Computed values

* PbSb2O6 [P-31m, trigonal], +2.4% biaxial strain in (10-10), no Poisson relaxation: r²SCAN+rVV10+SOC electron effective mass 0.40 m_e
* ordered Hf0.75Zr0.25O2 [Pmm2, orthorhombic], [001] axis strained uniaxially by -1%: DFT-PBEsol electron effective mass 0.76 m_e
* ordered Hf0.25Zr0.75O2 [Amm2, orthorhombic], biaxial ε∥ = -1%, (001) plane: DFT-PBEsol electron effective mass 0.81 m_e
* KMgSb [P4/nmm]: DFT-PBEsol electron effective mass 0.28 m_e
* LuBiAl2O6 [Fm-3m, cubic]: DFT-PBEsol electron effective mass 0.24 m_e
* ordered Mg0.5Zn0.5O [Pmn21, orthorhombic]: PBE+D3(BJ) electron effective mass 0.28 m_e
* HfSi2GeO8 [P-1], at 12 GPa: LAK electron effective mass 0.65 m_e
* Rb2Se3 [Cmc21], -1.5% uniaxial strain along [010]: RPBE electron effective mass 0.47 m_e
* Li5PS4Cl2 [Amm2, orthorhombic], [010] axis strained uniaxially by +1.5%: TPSS electron effective mass 1.24 m_e
* Zr2TiGeO8 [Cm, monoclinic]: DFT (r2SCAN) electron effective mass 1.59 m_e
* Cs2NaAuCl6 [I4/mmm, tetragonal], at 1.5 GPa: DFT-PBE electron effective mass 1.31 m_e
* HfSiC2 [P3m1]: DFT-PBE (remark: doubtful) electron effective mass 0.61 m_e
* Pb2TiSnO6 [P4mm, tetragonal], [001] axis strained uniaxially by -3.6%: DFT-PBE electron effective mass 0.45 m_e
* alpha-Si3N4 [P31c], +0.8% biaxial strain in the (11-20) plane: GFN1-xTB (tight binding) electron effective mass 0.87 m_e; vs experiment: Si3N4 (amorphous): electron mass = 0.5 m_e (film, approximate value)
* Ga2BSbAs2 [P3m1, trigonal]: DFT-PBEsol electron effective mass 0.20 m_e
* ScInAlN3 [P3m1, trigonal], P3m1-ordered, unlike-pair fraction 25%: DFT-PBEsol electron effective mass 0.59 m_e
* As2Te3, sheet, +1.2% biaxial strain in its plane: DFT-PBE electron effective mass 0.10 m_e
* GeSi3O8 [Immm], +3% biaxial strain in the (010) plane: DFT-PBEsol electron effective mass 0.37 m_e
* Sc2InN3 [P-3m1, trigonal]: DFT (LDA) electron effective mass 0.50 m_e
* HfSi5C6 [P3m1, trigonal]: DFT-PBE electron effective mass 1.23 m_e
* defect chalcopyrite CdAl2Te4 [I-4, tetragonal], biaxial ε∥ = -1.5%, (001) plane: RPBE+D3 electron effective mass 0.30 m_e
* RbLiTa2O6 [Fm-3m, cubic], at 5 GPa: DFT-PBEsol electron effective mass 0.38 m_e
* Ge4SSeTe2 [Pm, monoclinic], strained +1.12% in shear between [100] and [010]: DFT (LDA) (remark: doubtful: the gap is so narrow that the bands may be inverted) electron effective mass 0.31 m_e
* Zn2STe [R3m], +1.6% biaxial strain in the (0001) plane, other dimensions held: PBE+D3 (remark: doubtful: the gap is so narrow that the bands may be inverted) electron effective mass 0.10 m_e
* CsCdI2Br [Fmmm, orthorhombic]: DFT (LDA) electron effective mass 0.39 m_e
* Li6F5Br [P2/m, monoclinic], at 4 GPa: rev-vdW-DF2 electron effective mass 0.78 m_e
* ordered Sn0.5Si0.5O2 [Cc, monoclinic], +2.4% strain along [010], no Poisson relaxation: DFT (r2SCAN) electron effective mass 0.54 m_e
* GeSi2 [P-3m1, trigonal], [1-100] axis strained uniaxially by -1.2%: rSCAN (remark: doubtful: the k-points may have missed a band edge, or a crossing of bands) electron effective mass 0.27 m_e
* AlIn2GaO6 [R3]: DFT-PBEsol electron effective mass 0.22 m_e
* SnGe4STe4 [R3m]: rev-vdW-DF2 electron effective mass 0.28 m_e
* ordered Ge2.5Si0.5N4 [I-4, tetragonal], biaxial ε∥ = +2%, (001) plane: DFT (r2SCAN) electron effective mass 0.25 m_e
* InAlGa2O6 [R3, rhombohedral], [1-100] axis strained uniaxially by +1%: DFT-PBE electron effective mass 0.23 m_e